compound; space group; functional; remark; enthalpy of formation [eV atom⁻¹]; experiment
hafnium orthosilicate; P4/mmm, tetragonal; PBEsol; -; -2.5; HfSiO4 (hafnon (zircon structure), I41/amd): formation enthalpy -2050.6 kJ/mol, or -3.5422 eV/atom (298 K, drop solution calorimetry)
Mo6PtAl; Pm-3, cubic; PBE; doubtful: it includes the strain energy of another functional's geometry; -0.2; -
CdSiTe2; P-6m2, hexagonal; LDA; -; 0.1; -
CuPt-ordered Ga2AsSb; -; PBE; -; -0.2; -
GeSiO4; P-421m, tetragonal; LAK; -; -2.3; -
MnFe2Co3; P4/mmm, tetragonal; PET-OMat-S (machine-learned potential); -; 0.0; -
AgAuCuIn; P3m1, trigonal; AM05; doubtful: it includes the strain energy of another functional's geometry; 0.1; -
MgHg4S5; R3m, rhombohedral; r2SCAN+D3(BJ); doubtful: it includes the strain energy of another functional's geometry; -0.5; -
yttrium niobate; P-4m2, tetragonal; SCAN; doubtful: it includes the strain energy of another functional's geometry; -3.3; -
VMoN2; R-3m, rhombohedral; LDA; doubtful: it includes the strain energy of another functional's geometry; -1.2; -
YInN2; P21/m, monoclinic; r2SCAN; doubtful: it includes the strain energy of another functional's geometry; -1.0; -
WNb3; P2/m, monoclinic; PET-OMat-S (machine-learned potential); -; 0.0; -
Pb2SnTiO6; P4/mmm, tetragonal; PBEsol; -; -2.0; -
WMo3Se2Te6; P3m1, trigonal; LDA; doubtful: it includes the strain energy of another functional's geometry; -0.3; -
HfSi5C3Ge3; P3m1, trigonal; PBEsol; -; 0.1; -
La2RuScO6; Fm-3m, cubic; SevenNet-l3i5 (machine-learned potential); -; -2.7; -